Computed values

Task: estimate the r²SCAN+D3(BJ) result for a sheet of α-ZrI2 (P21/m) (1 layer).
Answer: VBM depth below vacuum 4.3 eV

Q: What does HISS give for $\mathrm{In_{Co}}$ in trigonal Co$_{2}$AlSi$_{2}$ (cobalt aluminum silicide) (P-3m1) (1 in 12)?
A: The DOS within ~0.4 eV of E$_{F}$ is 0.129 states/eV per atom.

Task: estimate the SG4 result for the (11-20) facet of rhombohedral KAcSeTe (R3m) (7.0 Å film).
Answer: electron affinity 2.4 eV

Task: estimate the GGA-PBEsol result for Sc6SbSe5 (C2/m).
Answer: DOS within ~0.4 eV of E$_{F}$ 0.553 states/eV per atom

Task: estimate the r2SCAN meta-GGA result for Cr substituting for Fe in MnFe3Si4 (R3) (1 in 12).
Answer: DOS within ~0.4 eV of E$_{F}$ 0.522 states/eV per atom, spin polarization near the Fermi level -47.83 %, net spin magnetisation per cell 22.41 μB and largest local magnetic moment (spin contribution) 2.407 μB

Q: What does HSE06 hybrid DFT give for tetragonal Mn-Pd compound MnPd$_{4}$ (I4/m) (remark: not the ground state; doubtful: it includes the strain energy of another functional's geometry)?
A: The formation energy from the elements is -0.4 eV/atom.

Q: What does GGA-PBEsol give for the (110) surface of CdGeN2 (I-42d) (6.9 Å film)?
A: The surface energy γ is 1.6 J/m2.

Q: What does GGA-PBEsol give for the (100) facet of tetragonal La-Pt-Au-Al compound LaPtAuAl$_{2}$ (P4/nmm) (4.4 Å film)?
A: The work function φ is 3.3 eV.

Task: estimate the r²SCAN+rVV10 result for tetragonal Sr$_{2}$Ca$_{2}$SbBiO (I4mm).
Answer: harmonic average of the effective mass of holes over crystal directions 0.270 m0

Task: estimate the r2SCAN meta-GGA result for a Re atom occupying a Sn lattice site in 1T-SnS2 (1 out of 9).
Answer: net spin magnetisation per cell 3 μB and largest local magnetic moment (spin contribution) 2.201 μB

Q: What does r2SCAN meta-GGA give for a neutral Br interstitial in CsBi2Br7 (P-1) (40-atom cell)?
A: The theoretical E$_{gap}$ (HOMO-LUMO) is 0.970 eV.

Q: What does r2SCAN meta-GGA give for triclinic Al$_{2}$Ga$_{2}$STe$_{5}$ (P1)?
A: The cell volume per atom is 30 Å³ per atom.